## indium(III) phosphide, silicon–vacancy complex (Si_In–V_In), charge -1, spin 1/2, about C1 symmetry, nucleus: In with 4 P at 2.55 to 2.57 Å, 2.56 Å from the atom with the most spin
r2SCAN on HSE06 geometries results
site spin magnetisation (Voronoi-cell integration): 0.002 electrons

## splitting of surface-bound Ta(CH₃OH)(CH₃O)₄(NH₂) into surface-bound Ta(CH₃O)₄(NH₂) and CH₃OH on the nitrogen-terminated (10-11) face of the epsilon phase of TaN
rev-vdW-DF2 results
remark: this method missed its lab check
energy barrier for the surface reaction from the adsorbed initial state: 0.30 eV

## As in place of Si at the coincidence phase boundary where Si-terminated NiSi₂(111) meets Si-terminated 3C-SiC(111), areal solute density 1/1.13 nm⁻², commensurate 9:13 surface cells, θ = 13.9°, ε(SiC) = 2.9%, 2.9%
r2SCAN results
remark: this method missed its lab check; an idealized interface, with no sites tried inside the SiC; the conductor would break within itself first; includes a transfer of charge that parted faces wouldn't have
Rice-Wang change in work of separation per solute atom, solute on the SiC fracture surface (negative if embrittling): -1.61 eV
change in work of separation per unit area, solute on the SiC fracture surface: -0.23 J m⁻²

## amorphous In-Zn-O with In:Zn = 5:1, In atom (bonded to 6 O; 3.89 Å from the defect) at interstitial H (charge -1; as H on metal; nearest metals In at 1.8 Å, In at 2.2 Å, In at 2.8 Å, In at 3.0 Å and In at 3.3 Å)
LAK on r2SCAN geometries results
remark: such values missed their lab check, which had only other elements; a learned potential made the glass; the structure isn't a minimum in HSE06; usually not the lowest form at this charge; the sign means little, as η is near 1
¹¹⁵In C_Q: -214 MHz

## monoclinic zirconium oxide (space group P2₁/c), vanadium dopant on a zirconium site, charge +2, spin 1/2, about C1 symmetry, nucleus: O with 1 V at 1.71 Å and 2 Zr at 2.28 to 2.45 Å, 2.6 Å from the atom with the most spin
PBEsol on HSE06 geometries results
remark: a lower, rearranged state exists
isotropic ¹⁷O HFCC: -2.73 MHz
anisotropic ¹⁷O hyperfine coupling constant b (A∥ = a + 2b): -3.91 MHz
oxygen-17 quadrupole coupling constant (QCC): -1.21 MHz
site spin magnetisation (Voronoi-cell integration): 0.022 electrons

## the aqueous cleavage of the Si-O bond of Si(OH)2-O in the ring Si(OH)2O(SiH2O)3 (a cluster model of SiO2) by HF, 3 further explicit waters, etchant at 1 mol/L, associative path
ωB97M-V/SMD//B3LYP-D4 results
remark: this method missed its lab check
Gibbs free energy of the first transition state (Si-F bond formation and 3 H transfers) relative to the separated reactants at 25 °C: 55.3 kJ mol⁻¹
ΔG(INT1, adduct) at 25 °C relative to separated reactants: 15.7 kJ mol⁻¹
relative free energy at 25 °C of the adduct formed as the second intermediate, with the sum of the isolated reactants set to zero: 37.6 kJ mol⁻¹
free energy of the H-transfer transition state TS3 relative to the isolated reactants at 25 °C: 43.5 kJ mol⁻¹
relative free energy ΔG of the adduct INT3 at 25 °C with the separated reactants as reference: 43.0 kJ mol⁻¹

## gaseous BiF2, name: bismuth difluoride
binary-encounter-Bethe (BEB) theory on G0W0 levels//ωB97X-D3(BJ) results
remark: not checked against measurements
electron energy E_max at peak ionization cross section: 86 eV

## 2×1 reconstructed Si₀.₅Ge₀.₅(100) surface, each dimer atom bearing one H, with F substituted for H at a density of 4.9 per square nanometre, recoil ejection of Ge from the surface, kick along the outward normal to the Ge atom, which has 2 Ge-Si and 1 Ge-Ge bonds to the surface and lies 2.62 Å below the highest atom, 1.22 nm² cell at 0 K, one trajectory after a recoil of 7.486 eV
r2SCAN molecular dynamics results
site-projected magnetic moment of the Ge (atomic spheres) at 136.3 fs: 0.69 μB
site-projected magnetic moment of the Ge (atomic spheres) at 173.8 fs: 0.71 μB
site-projected magnetic moment of the Ge (atomic spheres) at 217.3 fs: 0.74 μB

## interstitial O near the SiO₂/Si(110) interface, depth 1.7 Å in Si (interface 1), bonded to 2 Si in charge state 0 and to 2 Si in charge state -2
HISS results
remark: one site in one model; one charge is only metastable; its rebonding leaves an atom further out short of a bond; the defect moves or rebonds away from this site; its depth differs with its charge; the same calculation in HSE06 missed its lab check
(0/-1) charge transition level above the Si VBM: 4.40 eV
(0/-2) charge transition level above the Si VBM: 2.85 eV

## a-InGaZnO (In:Ga:Zn = 1:3:6), Zn atom (bonded to 5 O; 3.90 Å from the defect) at an O vacancy (charge 0; the missing O was bonded to 2 Ga and 1 Zn; nearest metals Ga at 1.0 Å, Ga at 2.0 Å, Zn at 2.4 Å, Zn at 3.1 Å and Zn at 3.6 Å)
r2SCAN results
remark: such values missed their lab check; a learned potential made the glass
zinc-67 quadrupolar coupling C_Q: 9.7 MHz
electric field gradient asymmetry parameter: 0.43

## gallium(III) arsenide, vacancy–hydrogen complex (V_As–Hᵢ), spin magnetic moments of 0 and 1 μB in charge states +2 and +1, respectively, metastable in charge state +1
DD-r2SCAN results
remark: one charge is never the lowest (negative U); such values missed their lab check
Franck–Condon relaxation energy in charge state +2 after a vertical transition from charge state +1: 0.55 eV
Huang–Rhys S of the final charge state +2 after a vertical transition at the geometry of charge state +1: 42
ħω_eff, charge state q = +2, along the +2/+1 configuration coordinate: 13 meV
Franck–Condon relaxation energy in charge state +1 after a vertical transition from charge state +2: 0.43 eV
Huang–Rhys S of the final charge state +1 after a vertical transition at the geometry of charge state +2: 32
ħω_eff, charge state q = +1, along the +2/+1 configuration coordinate: 13 meV

## a-InGaZnO (In:Ga:Zn = 1:4:1), nearest metal to an H on metal at interstitial H (charge -1)
r2SCAN ΔSCF results
remark: not checked against measurements; a learned potential made the glass; without the cell's charged background, about 0.2 eV higher per unit of positive charge; some sites include a lasting rearrangement of the glass; most sites probably have a lower form
site-averaged In 3d CLS (6 In sites, site BE minus mean In BE in the defect-free film): -0.17 eV
lower end of the range of In 3d binding-energy shifts ΔE_b at 6 In sites (zero at the In mean of the film without defects): -0.51 eV
In 3d chemical shift with respect to the average In 3d binding energy in the defect-free film, highest of 6 sites where that atom is indium: 0.16 eV
average In 3d BE shift for the 3 sites with 4 O and 1 H nearest neighbors (vs. the In mean in the defect-free film): -0.21 eV
average In 3d BE shift for the 3 sites with 5 O and 1 H nearest neighbors (vs. the In mean in the defect-free film): -0.13 eV
site-averaged Zn 2p CLS (5 Zn sites, site BE minus mean Zn BE in the defect-free film): 0.03 eV